First-principles data

At the HSE level, a Ge-on-Ca antisite (Ge_{Ca}) in Ca5Ge3O11 (#2) (on the 2i (0.29, 0.7, 0.0) site) (remark: further charges may be stable) shows a (+2/0) CTL above the VBM of 2.98 eV and a (+2/0) CTL below the CBM of 2.21 eV.